crystal & space group & functional & density [g/cm³] & formation energy ΔEcp relative to the most competing phases [meV atom⁻¹] & cohesive energy [eV per atom] \\
\hline
ZnSr2AsP & Pmmn, #59 & r²SCAN+rVV10 & 4.46 & 15 & 3.56 \\